* CsKAg2O4 (C2), (001) biaxial strain, ε_∥ = -3%, ε_⊥ = 0: HSE06+BSE binding energy E_b of the lowest-energy direct exciton 1.981 eV, optical gap (lowest bright exciton) 1.777 eV